Simulation summary

When Ag<sub>3</sub>PSe<sub>4</sub> (space group Pmn2<sub>1</sub>, No. 31) is calculated with HSE06, the formation energy is -0.20 eV/atom.

When Sr5Si7 (space group P-62m) is calculated with r2SCAN+rVV10, the formation energy is -0.49 eV/atom.

We ran r2SCAN+rVV10 on RbNaTa<sub>2</sub>O<sub>6</sub> (space group Fm-3m, No. 225) and found that its formation energy is -2.90 eV/atom.

We ran r2SCAN on delafossite AgNiO<sub>2</sub> (space group R-3m, No. 166) and found that its formation energy is -0.80 eV/atom.

We ran r2SCAN+rVV10 on Y<sub>5</sub>Si<sub>2</sub>Bi<sub>2</sub> (space group Cmce, No. 64) and found that its formation energy is -0.97 eV/atom.

We ran r2SCAN on Sc<sub>2</sub>Rh<sub>3</sub>In (space group P-3m1, No. 164) and found that its formation energy is -0.97 eV/atom.

We ran r2SCAN on Ti<sub>5</sub>ON<sub>4</sub> (space group I4/m, No. 87) and found that its formation energy is -2.10 eV/atom.

We ran r2SCAN on La<sub>2</sub>S<sub>3</sub> (space group P2<sub>1</sub>/m, No. 11) and found that its formation energy is -2.48 eV/atom. Measurements on La2S3 (phase not stated) find a formation enthalpy of -289 kcal/mol, or -2.51 eV/atom (298 K).